First-principles data

According to DD-r2SCANH, Er3OS2F3 [Cc] (remark: 4f levels left out) has an excess of the least direct gap over the band gap by DD-r2SCANH of 0.00 eV. At the DD-r2SCANH with spin-orbit coupling level, BaCu2Te2 [Pnma] shows an excess of the least direct gap over the band gap by DD-r2SCANH of 0.00 eV. According to DD-r2SCANH with spin-orbit coupling, Sr3Al2P4 [C2/c] has an excess of the least direct gap over the band gap by DD-r2SCANH of 0.00 eV. According to DD-r2SCANH with spin-orbit coupling, Zn2SnGeP4 [I-4] has an excess of the least direct gap over the band gap by DD-r2SCANH of 0.16 eV. At the DD-r2SCANH with spin-orbit coupling level, wurtzite CdTe [P63mc] shows an excess of the least direct gap over the band gap by DD-r2SCANH of 0.00 eV. At the DD-r2SCANH with spin-orbit coupling level, InGaN2 [Pmc21] shows an excess of the least direct gap over the band gap by DD-r2SCANH of 0.00 eV. At the DD-r2SCANH with spin-orbit coupling level, NaGeSbO5 [C2/c] shows an excess of the least direct gap over the band gap by DD-r2SCANH of 0.00 eV. At the DD-r2SCANH with spin-orbit coupling level, Sb3AsS6 [Pmc21] shows an excess of the least direct gap over the band gap by DD-r2SCANH of 0.00 eV. At the DD-r2SCANH with spin-orbit coupling level, CaZnSi3O8 [P-1] shows an excess of the least direct gap over the band gap by DD-r2SCANH of 0.00 eV. At the DD-r2SCANH with spin-orbit coupling level, K2Ag2GeS4 [Fddd] shows an excess of the least direct gap over the band gap by DD-r2SCANH of 0.00 eV. According to DD-r2SCANH with spin-orbit coupling, La3MgAlS7 [P63] has an excess of the least direct gap over the band gap by DD-r2SCANH of 0.29 eV. At the DD-r2SCANH with spin-orbit coupling level, olivine-type CaYGaO4 [Pnma] shows an excess of the least direct gap over the band gap by DD-r2SCANH of 0.00 eV. At the DD-r2SCANH with spin-orbit coupling level, gallium nitride (GaN) shows an excess of the least direct gap over the band gap by DD-r2SCANH of 0.00 eV. According to DD-r2SCANH with spin-orbit coupling, beta-magnesium molybdate has an excess of the least direct gap over the band gap by DD-r2SCANH of 0.05 eV. According to DD-r2SCANH with spin-orbit coupling, AgAl3As2Se2 [P-4m2] has an excess of the least direct gap over the band gap by DD-r2SCANH of 0.00 eV. According to DD-r2SCANH with spin-orbit coupling, ZrSi2O6 [C2/c] has an excess of the least direct gap over the band gap by DD-r2SCANH of 0.11 eV. According to DD-r2SCANH, LiBeP [P4/nmm] has an excess of the least direct gap over the band gap by DD-r2SCANH of 0.47 eV. At the DD-r2SCANH with spin-orbit coupling level, K2HgO2 [I4/mmm] shows an excess of the least direct gap over the band gap by DD-r2SCANH of 0.33 eV. According to DD-r2SCANH with spin-orbit coupling, zinc blende beryllium selenide [F-43m] has an excess of the least direct gap over the band gap by DD-r2SCANH of 2.02 eV. According to DD-r2SCANH with spin-orbit coupling, tribarium silicate (Ba3SiO5) [I4/mcm] has an excess of the least direct gap over the band gap by DD-r2SCANH of 0.03 eV. At the DD-r2SCANH level, magnesium chromate (MgCrO4) [Cmcm] shows an excess of the least direct gap over the band gap by DD-r2SCANH of 0.09 eV. According to DD-r2SCANH with spin-orbit coupling, Sr3Ga2O6 [I4/mmm] has an excess of the least direct gap over the band gap by DD-r2SCANH of 0.68 eV. According to DD-r2SCANH, zinc blende beryllium sulfide has an excess of the least direct gap over the band gap by DD-r2SCANH of 2.80 eV. According to DD-r2SCANH with spin-orbit coupling, Rb2LiAlH6 [P-3m1] has an excess of the least direct gap over the band gap by DD-r2SCANH of 0.16 eV.